| Crystal | Case | Functional | Bond-breaking Nb···Cl distance [angstrom] | Breaking-bond Nb-Cl MBO | Bond-breaking H···O distance [angstrom] | Breaking-bond H-O MBO | Forming Nb–O bond length [angstrom] | Forming-bond Nb-O Mayer BO |
|---|---|---|---|---|---|---|---|---|
| the transition state of the gas-phase protolysis Nb(OH)Cl4 + H2O → Nb(OH)2Cl3 + HCl | singlet path | ωB97X-D3(BJ) | 2.80 | 0.45 | 1.42 | 0.24 | 2.02 | 0.78 |